DFT results

r²SCAN predicts that SnNb$_{3}$S$_{6}$ in P6$_{3}$22, hexagonal has an absorptive part of the interband relative permittivity at 0.5 eV of 4.7, an absorptive part of the interband relative permittivity at 0.75 eV of 2.4, an absorptive part of the interband relative permittivity at 1 eV of 1.7, an absorptive part of the interband relative permittivity at 1.25 eV of 1.7, an absorptive part of the interband relative permittivity at 1.5 eV of 1.0 and an absorptive part of the interband relative permittivity at 2 eV of 9.3. r²SCAN gives MgCr$_{2}$Ir$_{3}$ in P4/mmm, tetragonal an absorptive part of the interband relative permittivity at 3 eV of 23 and an absorptive part of the interband relative permittivity at 5 eV of 7.6. r2SCAN+rVV10 predicts that La$_{2}$GaSb in Cmcm, orthorhombic has an absorptive part of the interband relative permittivity at 3 eV of 11 and an absorptive part of the interband relative permittivity at 5 eV of 9.0. r²SCAN predicts that ScZrCuZn in F-43m, cubic has an absorptive part of the interband relative permittivity at 3 eV of 12 and an absorptive part of the interband relative permittivity at 5 eV of 8.3. r²SCAN predicts that LiCa$_{4}$Ag$_{3}$ in Pmm2, orthorhombic has an absorptive part of the interband relative permittivity at 3 eV of 2.2 and an absorptive part of the interband relative permittivity at 5 eV of 2.5. r²SCAN predicts that PdPtCuGa in Pmmm, orthorhombic has an absorptive part of the interband relative permittivity at 3 eV of 12 and an absorptive part of the interband relative permittivity at 5 eV of 6.4. r²SCAN predicts that YbPdAuSi$_{2}$ in I-4m2, tetragonal has an absorptive part of the interband relative permittivity at 3 eV of 8.7 and an absorptive part of the interband relative permittivity at 5 eV of 7.9. r2SCAN+U gives KMg$_{4}$Mn$_{6}$O$_{15}$ in Im-3m, cubic an absorptive part of the interband relative permittivity at 3 eV of 2.3 and an absorptive part of the interband relative permittivity at 5 eV of 6.9.